[HSE06] Cs2ScI5 in P4/mmm, -1.5% uniaxial strain along [001]: theoretical smallest direct gap = 3.154 eV, energy relative to the unstrained cell = 1.085 meV/atom, uniaxial stress, positive in tension = -0.450 GPa
[PBEsol] Ni3N2 in R-3c: density = 7.474 g/cm³, mean distance to the nearest neighbour = 1.942 Å, lattice constant a = 5.050 Å, lattice constant c = 12.32 Å, mean distance from the Ni site to its 4 nearest neighbours = 1.968 Å [experiment: Ni3N2 (phase not stated): density = 7.52 g/cm³]
[WC] SnGe3S2Te2 in R-3m (remark: doubtful: it includes the strain energy of another functional's geometry): formation energy = -0.30 eV/atom
[PBEsol] Ti-Ru-Al compound Ti4RuAl5 in P4/mmm, #123: volume = 15.4 Å³/atom
[PBEsol] ZnPbS2O8 in P-3, #147: theoretical band gap = 4.64 eV
[rev-vdW-DF2] In4S4TeSe in Cm, #8: formation energy = -0.52 eV/atom
[r²SCAN] 2H-CuScO2 in P6_3/mmc, #194, -0.75% axial strain in the [0001] direction (remark: doubtful): hole mass (harmonic mean over directions) = 5.277 m_e
[r²SCAN] Cs4TlBi3 in Pmm2: lattice constant a = 4.854 Å, lattice constant b = 6.071 Å, lattice constant c = 14.15 Å, density = 5.428 g/cm³, mean distance to the nearest neighbour = 3.541 Å
[HSE06] distorted-rutile niobium(IV) oxide in I4_1/a, #88, at p = 6 GPa: theoretical band gap = 1.49 eV [experiment: NbO2 (I41/a) at ambient pressure: band gap = 0.88 eV]
[PET-OMat-S (machine-learned potential)] calcium tin telluride CaSn2Te3 in P-3m1, #164, (0001) plane strained biaxially by -2%: volume = 32.6 Å³/atom
[PBEsol] SnRh4Y2Mg2Si3 in P-1, #2, P-1 ordering, 42% unlike pairs: density of states within about 0.4 eV of the Fermi level = 0.454 states/eV per atom, energy relative to the Cm order = -6.678 meV/atom
[PET-OMat-S (machine-learned potential)] Ti-Ru-Ni-Al compound Ti2RuNi2Al5 in P4/mmm, #123: shear modulus (Hill average) = 77.43 GPa, Young's modulus (Hill average) = 195.2 GPa, elastic constant C11 = 213.9 GPa, elastic constant C12 = 93.66 GPa, elastic constant C13 = 106.8 GPa, elastic constant C33 = 182.2 GPa
[PBEsol] Zn4HgS3Se2 in Imm2, #44, (100) plane strained biaxially by -1.2%: volume = 21.3 Å³/atom
[AM05] Ta-Ni-Al compound TaNi2Al5 in I4/mmm, #139: density of states within about 0.2 eV of the Fermi level = 0.288 states/eV per atom
[optB88-vdW] VRe2S4Te2 in P3m1, #156: magnetic moment = 0.10 μB/atom
[r2SCAN+D3(BJ)] TaS2 (tantalum(IV) sulfide) in R-3m, #166: lattice constant a = 3.363 Å, lattice constant c = 18.12 Å, density = 6.878 g/cm³, mean distance to the nearest neighbour = 2.465 Å, shortest distance from S to its first shell of neighbours = 2.465 Å, longest distance from S to its first shell of neighbours = 2.465 Å [experiment: TaS2 (trigonal): density = 7.16 g/cm³ (powder, x-ray diffraction)]
[r2SCAN+D3(BJ)] bismuth indium yttrium telluride BiIn2YTe6 in Cm, #8, cell parameters taken from BiIn2SbTe6: mean distance to the nearest neighbour = 2.941 Å, mean distance from the Y site to its 6 nearest neighbours = 3.072 Å
[r²SCAN] Ti4AlC2N3 in R3m: volume = 9.6 Å³/atom
[MACE-MPA-0 (machine-learned potential)] CdSiSbAs in I2_12_12_1, #24: lowest optical phonon at the zone centre (negative if imaginary) = 33.16 cm⁻¹
[PET-OMAD-S+D3(BJ) (machine-learned potential)] C2H8IN in C2/m, #12, at p = 4.5 GPa (remark: doubtful: it relaxed to a cell whose proportions differ from the given one's by over 8%; without LO-TO splitting): highest zone-center phonon = 3058 cm-1
[HSE06] LaRhSiP in P4/nmm: volume = 19.7 Å³/atom
[r2SCAN-L] Pt3S3TeSe2 in Cm, #8, (001) plane strained biaxially by +1.6%: density of states within about 0.2 eV of the Fermi level = 0.120 states/eV per atom
[PBEsol] Zr3Pd4Sb2As2 in I-42m: hole mass (harmonic mean over directions) = 0.504 m_e
[PBEsol+DMFT] TiRuAl3 in P3m1: largest lasting moment of a d shell in the paramagnet = 0.158 μB, largest instantaneous moment of a d shell = 1.639 μB, mass enhancement of the quasiparticles = 1.145